Task: estimate the DFT (PBEsol) result for HfVF6 [Fm-3m].
Answer: net magnetic moment μ 0.4 μB per atom

Task: estimate the AM05 result for Cu$_{3}$Au$_{5}$ [I4mm, #107] (at 8 GPa).
Answer: electronic density of states near the Fermi level (within about 0.2 eV) 0.257 states/eV per atom

Q: What does DFT (PBEsol) give for V$_{3}$ZrC$_{2}$N$_{2}$ [P$\bar{6}$m2, #187]?
A: The electronic density of states near the Fermi level (within about 0.2 eV) is 0.712 states/eV per atom, the spin polarization near the Fermi level is 31.70 % and the largest local spin magnetic moment μ$_{spin}$ is 0.452 μ_B.

Task: estimate the DFT-LDA result for CoHfSi [Pnma, #62].
Answer: electronic density of states near the Fermi level (within about 0.4 eV) 0.683 states/eV per atom

Task: estimate the SCAN+rVV10 result for Zn$_{5}$Hg$_{2}$Se$_{7}$ [I$\bar{4}$m2, #119] (remark: doubtful: it includes the strain energy of another functional's geometry).
Answer: enthalpy of formation -0.6 eV/atom

Task: estimate the DFT (r2SCAN) result for LaGaAsBi [C222$_{1}$, #20] (at 0.5 GPa).
Answer: electronic density of states near the Fermi level (within about 0.2 eV) 0.076 states/eV per atom

Task: estimate the DFT (PBEsol) result for MoNb [Pm$\bar{3}$m, #221] (-3% uniaxial strain along [110]).
Answer: cell volume per atom 16 Å3/atom

Task: estimate the r2SCAN+SOC result for GaPt$_{2}$Mg [Fm$\bar{3}$m, #225].
Answer: electronic density of states near the Fermi level (within about 0.2 eV) 0.425 states/eV per atom

Task: estimate the DFT (r2SCAN) result for Ru$_{3}$MnTi$_{2}$ [P4/mmm, #123] (on the lattice of V2MnRu3).
Answer: electronic density of states near the Fermi level (within about 0.2 eV) 0.641 states/eV per atom, spin polarization near the Fermi level 64.22 % and largest local spin magnetic moment μ$_{spin}$ 3.554 μ_B

Task: estimate the PET-OMat-S (machine-learned potential) result for RhKF$_{6}$ [R$\bar{3}$, #148].
Answer: cell volume per atom 16 Å3/atom

Task: estimate the DFT (PBEsol) result for Mn$_{2}$Sc [Fd$\bar{3}$m, #227] (remark: without LO-TO splitting).
Answer: highest-frequency Γ mode without LO–TO splitting 335 cm^-1

Q: What does SevenNet-0 (machine-learned potential) give for Fe$_{2}$NbZr$_{3}$ [P4/mmm, #123] (on the lattice of Ti3NbFe2)?
A: The bulk modulus K is 339 GPa.

Q: What does PET-OMat-S (machine-learned potential) give for TaCo6Ti5 [Cmmm]?
A: The softest optical mode frequency at q = 0 (negative if unstable) is 103.4 cm^-1.

Task: estimate the RPA@r2SCAN result for Ru2Si3 [P-3m1].
Answer: enthalpy of formation -0.3 eV/atom

Q: What does DFT (PBEsol) give for Cd$_{7}$STe$_{6}$ [R3m, #160] (+1% biaxial strain in the (0001) plane)?
A: The cell volume per atom is 33 Å3/atom.

Q: What does DFT (PBEsol) give for Cd$_{4}$PbTe$_{5}$ [Imm2, #44]?
A: The enthalpy of formation is -0.3 eV/atom.